- AlGa₂InO₆ (Cm): hybrid DFT (HSE06) theoretical band gap 3.99 eV
- Mn₃Sn (P6₃/mmc): DFT (PBEsol) magnetic moment 1.26 μB/atom
- CGeSn₂ (R3m), Sn_Ge (q = 0), 28-atom supercell, elemental reference states: PBE+D3(BJ) (remark: doubtful: it includes the strain energy of another functional's geometry) formation energy 0.78 eV
- MnP-type PdSi (Pnma): DFT (PBEsol) density of states within about 0.2 eV of the Fermi level 0.272 states/eV per atom
- Mo₃Ta₃W (R3m), V_Ta (q = 0) (site 1 of 3), 28-atom supercell, elemental reference states: DFT (PBEsol) formation energy 4.42 eV
- BiNaSeTe (R3m), V_Na (q = 0), 28-atom supercell, elemental reference states: DFT (PBE) formation energy 2.51 eV
- GaInSb₂ (P3m1), (11-20)-oriented surface, 4.4 Å thick layer: PBE+D3(BJ) ionization potential 4.90 eV
- AgCoCu₂ (P3m1): DFT (PBEsol) density of states within about 0.4 eV of the Fermi level 0.730 states/eV per atom, spin polarisation near the Fermi level -52.58 %, largest spin moment on one atom 1.689 μB
- AsMg₆PSb₂ (C2/m): DFT (PBE) (remark: doubtful: it includes the strain energy of another functional's geometry) energy of mixing from Mg6P3As and Mg6Sb3As in the R-3m structure 3.569 meV/atom
- InY₂ (P6₃/mmc), (10-10)-oriented surface, 18.5 Å thick layer: PET-OMat-S (machine-learned potential) surface energy 1.01 J/m2
- thortveitite-type scandium digermanate (C2/m): DFT (PBE) theoretical band gap 4.20 eV
- Si3Ge (P-4m2): Tersoff (force field) volume 20.6 Å³/atom